Calculated properties

Formula, Symmetry, Case, Functional, Remark, Result, observed
tetragonal Co₂NbTaSi₂, P4̄m2, +0.75% equibiaxial strain in (001), HSE06, "doubtful: the step to a band edge, which was taken from another method's bands, may not hold here", calculated electronic band gap 1.7 eV, -
normal spinel TiMg₂O₄, Fd3̄m, -, r2SCAN, -, Γ-point frequency of the computational cell's topmost phonon branch 782.0 cm⁻¹, -
hexagonal Au₂ScInSi₂, P6̄m2, -, HSE06, -, D(E) averaged from about 0.2 eV below to about 0.2 eV above E_F 0.231 states/eV per atom; G_Hill 52.70 GPa; Young's modulus (Voigt–Reuss–Hill average) 135.4 GPa; elastic stiffness c11 208.4 GPa; elastic stiffness c12 96.13 GPa; elastic stiffness c13 50.36 GPa, -
bcc Na, -, -2.25% equibiaxial strain in (111), vdW-DF3-opt1, -, D(E) averaged from about 0.2 eV below to about 0.2 eV above E_F 0.443 states/eV per atom; avg. Fermi velocity v_F 10.89 10⁵ m/s; polarization-averaged intraband plasma energy 6.187 eV; basal-plane Drude plasma energy ħω_p 6.191 eV; unscreened plasma frequency along c 6.179 eV; ρ_0λ averaged over transport directions 13.51 10⁻¹⁶ Ω m², "unstrained Na (Im-3m): plasma energy 5.91 eV (from optical plasma edge, core polarisation neglected); unstrained Na (bcc, Im-3m): plasma energy 5.71 eV (optical)"
orthorhombic Al₂GaCuIr₂Ti₃, Amm2, -, PBEsol, -, incompressibility 178 GPa, -
Ca2CdWO6, R3, -, r2SCAN, -, electron effective mass 1.29 m_e, -
LiAg2SbS4, I-4, -1% uniaxial strain along [110], HSE06, -, V/N 23 Å3/atom, -
triclinic ordered Si₁.₇₅Ge₁.₂₅P₄, P1, -, PBEsol, -, Γ-point frequency of the computational cell's topmost phonon branch 513.7 cm⁻¹; alloy formation enthalpy from the P31c parent compounds Si₃P₄ and Ge₃P₄ 1.717 meV atom⁻¹, -
monoclinic PtNb₂Ta₂, Cm, uniaxial [010] strain of +3.6%, r2SCAN, -, calculated electronic band gap 0.0 eV, -
tetragonal ZnAlRu₃Ta, I4/mmm, -, HSE06, -, incompressibility 230 GPa, -
RbCdYBr5Cl, P1, -, PBEsol, doubtful, m_h* (harmonic average over directions) 3.018 m_e, -
trigonal GaIn₅N₆, P31m, -, r2SCAN, without LO-TO splitting, top zone-centre optical mode 620 cm⁻¹, -